First-principles data

clean TiN(100) versus amorphous SiO2 with a surface OH density of 4.1 per nm², initial uptake of Mo(C6H6)2 after the inhibitor bis(dimethylamino)dimethylsilane (100 Pa; a full layer wherever it stays), precursor gas at 10 Pa by transition-state theory on optB88-vdW//r2SCAN+rVV10 (no better than guessing on published processes) (remark: r2SCAN+rVV10 missed its lab check on sticking probabilities; first steps on ideal surfaces, not a film's selectivity; one patch of a glass that a learned potential made; the slab has a lower form; this approach missed its lab check on selectivity; uptake on SiO2 is rough; uptake on TiN(100) is rough) => log10 of the uptake rate on TiN(100) over that on SiO2 (250 °C) 3.4, log10 of the uptake rate on TiN(100) over that on SiO2 (350 °C) 9.6